DFT results

Calculations on MeCHO adsorbed on α-cristobalite SiO2(101) with 4.9 single silanols per nm² (molecular adsorption, coverage 0.61 nm⁻²) with r²SCAN+rVV10 (remark: at best metastable, as a reacted form is lower in r2SCAN+rVV10) yield a shortest hydrogen bond (O-H···O, from the surface's H to the acceptor) of 1.75 Å, a largest change in C-C bond length on adsorption of -0.016 Å, a largest change in C-O bond length on adsorption of 0.016 Å and a largest change in C-H bond length on adsorption of -0.012 Å.